DFT results

Q: What does Tersoff (force field) give for rhombohedral Ge3Si7 in R3m?
A: The elastic constant C44 is 47.81 GPa.

Experimentally, LiTaO3 (R3c) has a longitudinal speed of sound of 6.19 km/s (acoustic velocity for backward Brillouin scattering) and a Debye temperature of 504 K (single crystal, from elastic constants, tantalum-rich crystal, from measured elastic constants). Experimentally, LiTaO3 (trigonal, R3c) has a Poisson's ratio of 0.207 (298 K, Hill average of single-crystal elastic constants) and a transverse speed of sound of 3.514 km/s (298 K, Hill average of measured adiabatic single-crystal elastic constants).
Q: What does PET-OMAD-S+D3(BJ) (machine-learned potential) give for LiTaO3 in P4/mbm?
A: The elastic constant C44 is 64.47 GPa, the Poisson's ratio (Hill average) is 0.239, the longitudinal speed of sound in a polycrystal is 6.513 km/s, the transverse speed of sound in a polycrystal is 3.814 km/s and the elastic Debye temperature is 564.6 K.

Task: estimate the PET-OMat-S (machine-learned potential) result for Au4Al5Sn3 in P-42m.
Answer: elastic constant C44 20.70 GPa, Poisson's ratio (Hill average) 0.381, longitudinal speed of sound in a polycrystal 3.595 km/s, transverse speed of sound in a polycrystal 1.574 km/s and elastic Debye temperature 191.7 K

Task: estimate the PET-OMat-S (machine-learned potential) result for tetragonal YBaCuCrO5 in P4mm.
Answer: elastic constant C44 41.42 GPa